We ran r2SCAN on BaCuIn2Sn (I4mm) and found that its theoretical SOC-corrected band gap is 0.00 eV. When LaRh2Ir (R-3m) is calculated with r2SCAN, the theoretical SOC-corrected band gap is 0.00 eV. We ran r2SCAN on CaMg2Sn2 (I4/mmm) and found that its theoretical SOC-corrected band gap is 0.00 eV. We ran r2SCAN on Sc4HfAl2 (R-3m) and found that its theoretical SOC-corrected band gap is 0.00 eV.